Calculated properties

Within DFT (r2SCAN), NaRa4Bi3O12 (Im-3m, #229) is found to have an electron density of states mass of 0.30 m_e, an effective density of conduction states at 300 K of 4.2e+18 per cm³, a distance to the next conduction band of 3.36 eV, a hole mass of 2.9 m_e, a hole density of states mass of 9.8 m_e and an effective density of valence states at 300 K of 7.7e+20 per cm³.

Li3Co9O16 (P1) was studied in r²SCAN+U, where its electron density of states mass equals 17 m_e, its effective density of conduction states at 300 K equals 1.7e+21 per cm³, its distance to the next conduction band of its spin equals 0.00 eV, its distance to the conduction bottom of the other spin equals 0.01 eV, its hole mass equals 5.0 m_e and its hole density of states mass equals 5.3 m_e.

Within DFT (r2SCAN), LiY(CO3)2 (C2/c) is found to have an electron density of states mass of 3.3 m_e, an effective density of conduction states at 300 K of 1.5e+20 per cm³, a distance to the next conduction band of 0.20 eV, a hole mass of 2.8 m_e, a hole density of states mass of 3.1 m_e and an effective density of valence states at 300 K of 1.4e+20 per cm³.

Within r²SCAN+rVV10, C10H10N2O3 (P-1, #2) is found to have an electron density of states mass of 2.3 m_e, an effective density of conduction states at 300 K of 8.6e+19 per cm³, a distance to the next conduction band of 0.44 eV, a hole mass of 3.8 m_e, a hole density of states mass of 5.3 m_e and an effective density of valence states at 300 K of 3.1e+20 per cm³.